Li3PTe2Se2 (space group Pc) by LDA (remark: doubtful: it includes the strain energy of another functional's geometry) => energy of mixing from Li3PSe4 and Li3PTe4 in the Pmn21 structure 5.779 meV/atom